First-principles data

- F6 K1 Pd1 Rb2 (#87), neutral fluorine vacancy (2-fold site), supercell size: 30 atoms: optB88-vdW electronic DOS in a window of about ±0.4 eV centered on the Fermi energy 0.268 states/eV per atom
- Ca2CoSn8 (P4/mmm), neutral Sn vacancy (site 2 of 3), 33-atom cell: r2SCAN meta-GGA electronic DOS in a window of about ±0.4 eV centered on the Fermi energy 0.462 states/eV per atom
- Rh2O3(II)-type aluminum oxide, substitutional zirconium impurity at the aluminum site, 1/16 substitution: AM05 total spin magnetic moment of the cell 0.998 Bohr magnetons, maximum local spin moment 0.674 Bohr magnetons
- Cd1 Mg2 S2 Se1 (#36), (100)-oriented surface, t_film = 18.5 Å: HISS EA 3.19 eV
- Cd1 Ga6 Hf3 Hg2 (#12): r2SCAN meta-GGA average bond length from Hg to its 12 closest atoms 2.948 angstrom, average bond length from Cd to its 12 closest atoms 2.940 angstrom
- Cu5 Pd3 (#65), neutral copper vacancy (site 2 of 3), copper-rich, 32 atoms/cell: r2SCAN meta-GGA defect formation energy 1.23 eV
- TiNb3C2N2 (R3m), neutral H interstitial, 32-atom cell, from the pure elements: DFT-LDA (remark: doubtful: it includes the strain energy of another functional's geometry) defect formation energy 1.22 eV
- KTlAu2Te2 (P-3m1), neutral Au vacancy, 24-atom cell, from the pure elements: optB88-vdW (remark: doubtful: it includes the strain energy of another functional's geometry) defect formation energy -0.23 eV
- Ga3Al3P4Sb2 (Cm): MGGAC calculated widest DOS gap near the Fermi level E_F 1.497 eV, calculated energy separation between the highest filled and lowest empty states 1.497 eV
- Ca1 Mn1 P2 Rh1 (#119): MS-B86bl electronic DOS in a window of about ±0.2 eV centered on the Fermi energy 0.397 states/eV per atom
- B1 Mo1 Ni1 (#125): r2SCAN meta-GGA electronic DOS in a window of about ±0.4 eV centered on the Fermi energy 0.712 states/eV per atom
- Ag2 Au1 Pt1 (#25), (110)-oriented surface, t_film = 9.2 Å: HSE06 hybrid DFT calculated band gap 0.00 eV